Within r2SCAN+rVV10 with HSE06 band edges, Fd-3m Ge(111) on Pnma CaH2(001) is found to have a valence offset (film less substrate) of 1.56 eV and a conduction offset (film less substrate) of -1.90 eV.